{"compound": "Ca4BiTe2Br", "space_group": "I4/mmm", "system": "P substituting for Bi, 1 in 5", "method": "GGA-PBEsol", "substitution energy [eV]": -0.83}
{"compound": "ZnRh2Y2", "space_group": "C2/c, no. 15", "system": "(010) slab, 5.3 Å thin film", "method": "HSE", "density of states within about 0.2 eV of the Fermi level [states/eV per atom]": 0.517}
{"compound": "Al4Cu2Ir", "space_group": "Cmmm, no. 65", "method": "LDA", "density of states within about 0.4 eV of the Fermi level [states/eV per atom]": 0.228}
{"compound": "Sn3InSe4", "space_group": "P4/mmm, no. 123", "system": "(110) slab, 11.8 Å thin film", "method": "LDA", "calculated band gap [eV]": 0.00}